Calculated properties

Ge2Sb2S5, sheet, two layers, parallel, S over a deeper S by r2SCAN+rVV10 -> ionization potential 5.4 eV
ordered In<sub>0.5</sub>Ga<sub>0.5</sub>Se, two-dimensional structure, 2L, θ = 180°, Se atop Ga by PBE+D3 (remark: doubtful) -> ionization potential 5.4 eV
BiSbSTe2, sheet, two layers, parallel, Te over S by PBE+D3 (remark: doubtful) -> ionization potential 4.9 eV
WTe2, sheet, two layers, parallel, Te over a hollow by r2SCAN (remark: doubtful) -> ionization potential 4.8 eV
PtSe2, sheet, two layers, turned 180°, Se over a deeper Se by PBE+rVV10L (remark: doubtful) -> ionization potential 4.9 eV
PtSSe, two-dimensional structure by PBE+D3(BJ) (remark: doubtful) -> ionization potential 5.6 eV
ordered In<sub>0.5</sub>Ga<sub>0.5</sub>S<sub>0.5</sub>Se<sub>0.5</sub>, two-dimensional structure, parallel-stacked bilayer with Se in the hollow position by r2SCAN+D3(BJ) (remark: doubtful) -> ionization potential 6.4 eV
ordered In<sub>0.5</sub>Ga<sub>0.5</sub>Te, two-dimensional structure, bilayer, parallel stacking, Te over Te by PBEsol+D3 (remark: doubtful) -> ionization potential 5.2 eV
tungsten(IV) selenide, two-dimensional structure, bilayer, parallel stacking, Se over W by HSE06@PBE (remark: doubtful) -> ionization potential 5.1 eV
moly disulfide, two-dimensional structure, bilayer, parallel stacking, S over S by LDA -> ionization potential 5.8 eV
tungsten(IV) sulfide, two-dimensional structure by LDA -> ionization potential 5.9 eV
BiSbSe<sub>3</sub>, two-dimensional structure, parallel-stacked bilayer with Se directly above non-interfacial Se by vdW-DF-C09 (remark: doubtful) -> ionization potential 5.4 eV
ScBiSe2Te, sheet by PBE+D3(BJ) (remark: doubtful) -> ionization potential 4.8 eV
Ga2SeS, sheet by rSCAN (remark: doubtful) -> ionization potential 6.3 eV
GeC, sheet by revTPSS -> ionization potential 4.9 eV
plumbous bromide, two-dimensional structure, parallel-stacked bilayer with Br directly above non-interfacial Br by PBEsol -> ionization potential 6.9 eV
HgPbTe<sub>2</sub>, two-dimensional structure, bilayer, 180° twist, Te on top of Te by HSE06 (remark: doubtful: the k-mesh, or the interpolation on it, may be too coarse) -> ionization potential 5.3 eV
Bi2S3, sheet, two layers, turned 180°, S over S by PBE+D3 -> ionization potential 6.4 eV
BiSbSeTe<sub>2</sub>, two-dimensional structure, 2L, θ = 180°, Te atop Sb by PBE+D3 (remark: doubtful) -> ionization potential 4.9 eV
gallium monosulfide, two-dimensional structure, double layer, 180° relative rotation, S facing a hollow of the other layer by HSE03 -> ionization potential 6.3 eV
ScSbSe2Te, sheet by LDA (remark: doubtful) -> ionization potential 4.8 eV
Bi2Te3, sheet by LDA -> ionization potential 5.5 eV
InS, sheet, two layers, parallel, S over S by PBE+D3(BJ) -> ionization potential 6.2 eV
SnS2, sheet by r2SCAN -> ionization potential 7.1 eV